Simulation summary

formula, case, theory, remark, result
"P-substituted 2H-MoS2 (P63/mmc, 1.56% of S replaced, N_P = 5.8×10²⁰ cm⁻³)", "neutral dopants periodically arranged in the layered bulk, cell fixed to the undoped r2SCAN+rVV10 one, spin-orbit interaction omitted", TASK on r²SCAN+rVV10 geometries, not checked against measurements, Fermi level below the valence band edge 0.296 eV; Fermi level below the conduction band edge 1.460 eV
AlP (F-43m) with 6.25% of the P atoms replaced by C (1.5×10²¹ cm⁻³), "periodically doped with neutral impurities, r2SCAN cell parameters from before doping, excluding SOC", TASK on r²SCAN geometries, not checked against measurements, Fermi level below the valence band edge 0.200 eV; Fermi level below the conduction band edge 2.665 eV
BAs (F-43m) with 3.12% of the B atoms replaced by Zn (1.1×10²¹ cm⁻³), "periodically doped with neutral impurities, r2SCAN cell parameters from before doping, excluding SOC", HSE06 on r²SCAN geometries, not checked against measurements, Fermi level below the valence band edge (undoped host with as many holes in rigid bands) 0.385 eV; density of states at the Fermi level (undoped host with as many holes in rigid bands) 4.7e+21 per eV per cm³
GaP (F-43m) with 6.25% of the P atoms replaced by C (1.5×10²¹ cm⁻³), "periodically doped with neutral impurities, r2SCAN cell parameters from before doping, excluding SOC", HSE06 on r²SCAN geometries, not checked against measurements, Fermi level below the valence band edge 0.331 eV; Fermi level below the conduction band edge 2.556 eV
"Sb-substituted 2H-MoSe2 (P63/mmc, 2.08% of Se replaced, N_Sb = 6.7×10²⁰ cm⁻³)", "neutral dopants periodically arranged in the layered bulk, cell fixed to the undoped r2SCAN+rVV10 one, spin-orbit interaction omitted", LAK on r²SCAN+rVV10 geometries, not checked against measurements, Fermi level below the valence band edge (undoped host with as many holes in rigid bands) 0.292 eV; density of states at the Fermi level (undoped host with as many holes in rigid bands) 3.9e+21 per eV per cm³
"N-substituted 2H-MoS2 (P63/mmc, 2.08% of S replaced, N_N = 7.7×10²⁰ cm⁻³)", "neutral dopants periodically arranged in the layered bulk, cell fixed to the undoped r2SCAN+rVV10 one, spin-orbit interaction omitted", TASK on r²SCAN+rVV10 geometries, not checked against measurements, Fermi level below the valence band edge (undoped host with as many holes in jellium) 0.399 eV
BAs (F-43m) at a substitutional Mg doping level of 5.7×10²⁰ cm⁻³ (B-site dopant fraction x = 1.56%), "periodically doped with neutral impurities, r2SCAN cell parameters from before doping, excluding SOC", LAK on r²SCAN geometries, not checked against measurements, Fermi level below the valence band edge (undoped host with as many holes in rigid bands) 0.249 eV; density of states at the Fermi level (undoped host with as many holes in rigid bands) 3.6e+21 per eV per cm³
ZnSe (F-43m) with 6.25% of the Se atoms replaced by P (1.4×10²¹ cm⁻³), "periodically doped with neutral impurities, r2SCAN cell parameters from before doping, excluding SOC", HSE06 on r²SCAN geometries, not checked against measurements, Fermi level below the valence band edge (undoped host with as many holes in jellium) 0.238 eV